Calculated properties

GeLaRh (P4/nmm, tetragonal) | BLYP | energy of formation -0.80 eV per atom
Au2BrI (P-421m, tetragonal), 2 GPa | DSH | calculated band gap 2.65 eV